DFT results

Boltzmann equation in r²SCAN+U run on chromium antimonate (CrSbO4) in No. 65 (remark: without scattering by spins) finished: κ_lat anisotropy (most conductive over least conductive direction) at room temperature calculated with r2SCAN+U = 2.17, smallest eigenvalue of the κ_lat tensor (r2SCAN+U, T = 300 K) = 34.8 W/m-K, average lattice thermal conductivity at room temperature from the Boltzmann transport equation with r2SCAN+U = 52.05 W/m-K
Boltzmann equation in r²SCAN+U run on lanthanum manganese zirconium oxide La2MnZrO6 in No. 14 (remark: without scattering by spins) finished: κ_lat anisotropy (most conductive over least conductive direction) at room temperature calculated with r2SCAN+U = 1.21, smallest eigenvalue of the κ_lat tensor (r2SCAN+U, T = 300 K) = 2.49 W/m-K, average lattice thermal conductivity at room temperature from the Boltzmann transport equation with r2SCAN+U = 2.76 W/m-K
Boltzmann equation in r²SCAN+U run on manganese tin oxide MnSn2O6 in No. 136 (remark: without scattering by spins) finished: κ_lat anisotropy (most conductive over least conductive direction) at room temperature calculated with r2SCAN+U = 1.19, smallest eigenvalue of the κ_lat tensor (r2SCAN+U, T = 300 K) = 27.62 W/m-K, average lattice thermal conductivity at room temperature from the Boltzmann transport equation with r2SCAN+U = 29.40 W/m-K
Boltzmann equation in r²SCAN+U run on gadolinium tungsten oxide Gd2W4O15 in No. 14 (remark: without scattering by spins) finished: κ_lat anisotropy (most conductive over least conductive direction) at room temperature calculated with r2SCAN+U = 1.53, smallest eigenvalue of the κ_lat tensor (r2SCAN+U, T = 300 K) = 0.78 W/m-K, average lattice thermal conductivity at room temperature from the Boltzmann transport equation with r2SCAN+U = 1.01 W/m-K